First-principles data

[r2SCAN+D3(BJ)-ATM] Na2InRhO4 (P2/m), Cd substituting for In, 1 in 4: total magnetic moment per cell = 1 μB, maximum atom-resolved spin moment = 0.157 μB